Within HSE06, SrPd2ZnAl(100) surface (space group I-4m2) (film thickness 8.3 Å) (remark: doubtful: it includes the strain energy of another functional's geometry) is found to have a surface energy of 0.97 J/m².